GeSiN2O (Pmm2, #25), S(N) center (next to 1 Ge and 2 Si), site fraction 1/16
functional: HSE06 hybrid DFT
substitutional energy: 2.50 eV

TiGaF6 (R-3), Sn substituting for Ti, 1 in 4
functional: DFT-LDA
remark: doubtful: it includes the strain energy of another functional's geometry
substitutional energy: 3.52 eV

MgCd2S3 (Immm), P substituting for S (site 2 of 2), 1 in 15
functional: r2SCAN-L
remark: doubtful: it includes the strain energy of another functional's geometry
substitutional energy: 2.67 eV

vanadium diboride (VB2) (P-3m1, #164), Te(B) center, site fraction 1/36
functional: HSE06 hybrid DFT
substitutional energy: 12.61 eV

HfNi2Si2 (I4/mmm, #139), Mn(Ni) center, site fraction 1/10
functional: PET-OMat-S (machine-learned potential)
substitutional energy: 0.77 eV

CaV2O5 (Pmmn, #59), Al(V) center, site fraction 1/8
functional: DFT (PBEsol)
substitutional energy: -1.17 eV

Co7Ga (Fm-3m), Pb substituting for Ga, 1 in 4
functional: r2SCAN meta-GGA
substitutional energy: 2.72 eV

Sc2In3AlN6 (P2/m, #10), Ge(In) center (site 1 of 2), site fraction 1/6
functional: r2SCAN meta-GGA
substitutional energy: 1.15 eV

Mg4Au2Ag3 (P-3m1, #164), Hg(Ag) center (14-fold site), site fraction 1/12
functional: r2SCAN meta-GGA
substitutional energy: -0.02 eV

In6P2As3Sb (C2, #5), Se(P) center (site 1 of 2), site fraction 1/6
functional: PET-MAD-S 1.6 (machine-learned potential)
substitutional energy: -0.61 eV

ordered Cd0.5Hg0.5Se0.25Te0.75 (P-4m2, #115), Ga(Hg) center, site fraction 1/8
functional: PET-OMat-S (machine-learned potential)
substitutional energy: -0.27 eV

Y4SbBi3 (P2/c, #13), As(Bi) center (site 3 of 3), site fraction 1/12
functional: DFT-LDA
remark: doubtful: it includes the strain energy of another functional's geometry
substitutional energy: -1.04 eV

rock salt stannous selenide, Pb(Sn) center, site fraction 1/16
functional: r2SCAN+rVV10+SOC
substitutional energy: -0.25 eV

Nb3Sb2Te5 (I-43m), S substituting for Te (4-fold site), 1 in 20
functional: N12
remark: doubtful: it includes the strain energy of another functional's geometry
substitutional energy: 0.24 eV

GeBrAt (P3m1, #156), Te(At) center, site fraction 1/9
functional: optPBE-vdW
remark: doubtful: it includes the strain energy of another functional's geometry
substitutional energy: 1.33 eV

Y5Ir2Ga (Fmmm, #69), Zn(Ga) center, site fraction 1/4
functional: HSE06 hybrid DFT
substitutional energy: 0.60 eV

ordered Mg7In0.5Ga0.5 (P4/mmm, #123), Li(Ga) center, site fraction 1/4
functional: r2SCAN meta-GGA
substitutional energy: 0.38 eV

PtPdSi (Pnma, #62), Au(Pd) center, site fraction 1/8
functional: r2SCAN+rVV10
remark: doubtful: it includes the strain energy of another functional's geometry
substitutional energy: 1.28 eV

β-molybdenum digermanide, Mn(Ge) center, site fraction 1/18
functional: r2SCAN meta-GGA
substitutional energy: 0.49 eV

YPd9In2 (P4/mmm, #123), Ni(Pd) center (site 4 of 4), site fraction 1/18
functional: r2SCAN+rVV10
remark: doubtful: it includes the strain energy of another functional's geometry
substitutional energy: 0.81 eV

diindium selenide (In2Se) (P63/mmc, #194), Cd(In) center, site fraction 1/16
functional: DFT-LDA
remark: doubtful: it includes the strain energy of another functional's geometry
substitutional energy: 0.05 eV

TiCr2 (Fd-3m, #227), La(Ti) center, site fraction 1/8
functional: HSE06 hybrid DFT
substitutional energy: 4.50 eV

LaGa (C2/c, #15), Si(Ga) center, site fraction 1/14
functional: PET-OMat-S (machine-learned potential)
substitutional energy: -0.40 eV

Ca3ZnN (Pm-3m, #221), As(N) center, site fraction 1/8
functional: vdW-DF
remark: doubtful: it includes the strain energy of another functional's geometry
substitutional energy: 1.54 eV

CrSnO2 (P63/mmc), Sb substituting for Sn, 1 in 8
functional: DFT-LDA
remark: doubtful: it includes the strain energy of another functional's geometry
substitutional energy: 0.51 eV

Mg2La3In (C2/m), Ge substituting for In, 1 in 4
functional: r2SCAN meta-GGA
substitutional energy: -0.42 eV

elemental ruthenium (Ru), Lu(Ru) center, site fraction 1/36
functional: HSE06 hybrid DFT
substitutional energy: 0.98 eV

ordered W1.5Mo1.5Al (Pmm2, #25), Si(Al) center (site 1 of 2), site fraction 1/8
functional: rev-vdW-DF2
remark: doubtful: it includes the strain energy of another functional's geometry
substitutional energy: -0.11 eV

InAl2NAs2 (Cm, #8), S(N) center, site fraction 1/6
functional: r2SCAN meta-GGA
substitutional energy: -0.59 eV

NbO-type molybdenum mononitride, O(N) center, site fraction 1/12
functional: DFT (PBEsol)
substitutional energy: -2.45 eV

MgMoN2 (P63/mmc, #194), Sn(Mo) center, site fraction 1/8
functional: r2SCAN+rVV10
substitutional energy: 6.25 eV

Zr3PtPd2Zn3 (P31m, #157), Ag(Pd) center, site fraction 1/6
functional: r2SCAN meta-GGA
substitutional energy: 1.52 eV